HSE06 on r²SCAN geometries run on low-density a-InGaZnO4 (ρ = 5.53 g/cm³), Ga atom (bonded to 4 O; 2.50 Å from the defect) at an O vacancy (charge 0; the missing O was bonded to 1 In and 2 Ga; nearest metals Ga at 1.5 Å, In at 1.7 Å, Ga at 2.5 Å, Zn at 3.3 Å and In at 3.4 Å) (remark: such values missed their lab check; a learned potential made the glass) finished: ⁷¹Ga quadrupole coupling constant (C_Q) = -23.6 MHz